Simulation summary

Compound & Symmetry & Method & Volume [Å³/atom] \\
\hline
Lu1 Na1 Po2 & #166 & PET-MAD-S 1.6 (machine-learned potential) & 32.3 \\